Computed values

Task: estimate the r2SCAN result for a neutral titanium vacancy (Vac_Ti) (16-fold site) in Ti-V compound Ti₄V₉ in R-3m, No. 166 (52 atoms per supercell).
Answer: mean outward displacement of first-shell atoms from the defect site 0.097 Å and maximum change in position of a host atom 0.270 Å

Q: What does HSE12s give for a (001) slab of RbHgBr₃ (rubidium mercury bromide) in C2/m, No. 12 (film 10.2 angstroms in thickness) (remark: doubtful: it includes the strain energy of another functional's geometry)?
A: The surface energy per unit area is 0.06 J/m².

Q: What does SevenNet-0+D3(BJ) (machine-learned potential) give for In2Ga2S3Se in Cm?
A: The G_VRH is 13.64 GPa, the VRH Young's modulus is 35.87 GPa and the Poisson's ratio from the Hill-averaged bulk and shear moduli is 0.315.

Q: What does HSE06 give for a (100) slab of NaLiTe (sodium lithium telluride) in P4/nmm, No. 129 (film 11.2 angstroms in thickness)?
A: The E_vac − E_CBM is 2.48 eV.

Task: estimate the LDA result for TaW3 in Immm (remark: doubtful: it includes the strain energy of another functional's geometry).
Answer: formation energy -0.09 eV per atom

Task: estimate the PBEsol result for hafnium substituting for yttrium (HfY) in Y-Fe-In compound YFeIn₅ in Pmmm, No. 47 (1 of 4 replaced).
Answer: N(E) within ~0.4 eV of EF 0.474 states/eV per atom, total spin magnetic moment of the cell 0.001 μB and maximum local spin moment 1.747 μB

Q: What does vdW-DF2 give for tantalum substituting for silver (TaAg) in AgNCO in P2₁/m, No. 11 (1 of 8 replaced)?
A: The calculated electronic gap between occupied and empty levels is 0.000 eV.

Task: estimate the HISS result for a neutral barium vacancy (VBa) (9-fold site) in Ba₂AlTe₄ (barium aluminum telluride) in P2₁/m, No. 11 (28 atoms per supercell) (remark: doubtful).
Answer: N(E) within ~0.4 eV of EF 0.005 states/eV per atom